[GGA-PBE] NiCuSn2 (P3m1): formation energy per atom = -0.14 eV/atom
[GGA-PBEsol] HfVN2 (P4/mmm), (100)-layered antiferromagnetic order (remark: doubtful): largest atomic spin magnetic moment = 1.341 Bohr magnetons
[GGA-PBEsol] Cs2SnBrClI4 (I4mm), +1.5% isotropic strain within the (001) plane: average electron effective mass = 0.27 mₑ
[r²SCAN] 8H-ZnS (P63mc), +1.2% biaxial strain in the (0001) plane (remark: doubtful: the result may have an error that comes from the set-up or the analysis): harmonic average of the effective mass of holes over crystal directions = 0.440 mₑ; vs observed: unstrained ZnS (phase not stated): hole mass 0.58 m_e (300 K, zincblende and wurtzite not distinguished)